DFT results

## clean RuAl(110), surface Ru atom (bonded to 6 Al and 4 Ru, and to Cl of the adsorbate; 0.1 Å above the adsorbate-free surface's top heavy atom; one of 2 alike) beside reacted AlMeCl2 (split into CH3AlCl (on Ru) and Cl (on Al and Ru)), adsorbed at an areal density of 1.00/nm²
r2SCAN ΔSCF on r2SCAN+rVV10 geometries results
remark: its lab check passed, but had no case like this; its calibration, in a metal, may not carry over; other products may be lower
Ru 3d5/2 core-level binding energy relative to EF (calibrated against one experimental peak): 278.62 eV

## Ru(0001), with a quarter layer of O in hcp hollows (2×2), surface Ru atom (bonded to 9 Ru, and to C of the adsorbate; 1.1 Å below the adsorbate-free surface's top heavy atom) beside reacted W(CO)6 (split into C5O5W (on Ru) and CO (on Ru)), coverage 0.99 per nm²
RPBE ΔSCF on r2SCAN+rVV10 geometries results
remark: its lab check passed, but had no case like this; other products may be lower
Ru 3d5/2 core-level binding energy relative to EF (calibrated against one experimental peak): 279.82 eV
ΔEB(Ru 3d5/2) relative to the substrate line: -0.18 eV